Simulation summary

HI* → H* + I* step on ZrSi2(021) terminated by Si (axes c < a < b) / rev-vdW-DF2 (remark: the saddle is mainly another motion than the bond's breaking) / r(I···H) of the scissile bond in the transition structure: 1.71 angstrom / ν_imag of the transition state (magnitude, slab frozen): 370 1/cm / net Bader charge of the adsorbate at the transition state: -0.05 e / ΔE_ZPE‡ for the forward reaction: -0.04 eV